r2SCAN meta-GGA predicts that SnTaNbO6 (P-31c, No. 163) has a Bader partial charge averaged over Sn sites of 1.63 e, a Bader partial charge averaged over Ta sites of 2.99 e, a Bader partial charge averaged over Nb sites of 2.85 e and a Bader partial charge averaged over O sites of -1.24 e.